DFT results

compound & symmetry & case & functional & specific surface energy [J m⁻²] \\
\hline
LuScO3 (lutetium scandium oxide) & P6_3/mmc, no. 194 & (11-20) surface plane, 3.5 Å thick layer & HSE06 & 1.1 \\